Computed values

Ga4TeSe3 (space group P3m1) (+2.25% uniaxial strain along [11-20], other dimensions held) was studied in GLLB-SC, where its theoretical smallest direct gap equals 0.571 eV.